Simulation summary

[DFT (LDA)] Sb2Se2Te [R3m], sheet, 1 layer (remark: doubtful): VBM depth below vacuum = 5.19 eV
[DFT-PBE] stolzite (lead tungsten oxide), (001) face, thickness t = 12.2 Å: VBM depth below vacuum = 7.33 eV
[DFT-HSE06] Al4AsSb3(11-20) surface [R3m], thickness t = 8.5 Å: VBM depth below vacuum = 5.41 eV
[PBE0@PBE] AlGa2P2As(11-20) surface [P3m1], thickness t = 5.9 Å: VBM depth below vacuum = 6.15 eV